Computed values

formula; system; theory; remark; result
α-cristobalite SiO2(101) with a single-silanol surface concentration of 4.9 × 10¹⁴ cm⁻²; "reaction Ge-O-H* + SiMe3(NMe2) → Ge-O-SiMe3* + HNMe2 (next cycle's ligand exchange; following O-H* + GeCl4 → O-GeCl3* + HCl and then O-GeCl3* + H2O → O-GeCl2(OH)* + HCl and then O-GeCl2(OH)* + H2O → O-GeCl(OH)2* + HCl and then O-GeCl(OH)2* + H2O → O-Ge(OH)3* + HCl; the grafted Ge is bonded to one O of the surface), 1.63 nm² cell"; r2SCAN+rVV10; not checked against measurements; "adsorption energy before reaction (negative if bound) -0.98 eV; reaction energy (from the separated reactants to the separated products) -1.03 eV; reaction energy (from the separated reactants to the adsorbed products, before desorption) -1.37 eV; desorption energy of the gaseous product 0.34 eV"
Ge(111), with one Br on each top Ge atom; etch step (*Ge)3GeBr + HF(g) → (*Ge)2GeBrF + *GeH (HF breaking the Ge-Ge back bond), 1.25 nm² cell; RPBE//r2SCAN+rVV10; not checked against measurements; "adsorption energy before reaction (negative if bound) 0.00 eV; reaction energy (from the separated reactants to the product, at the best site found) 1.68 eV"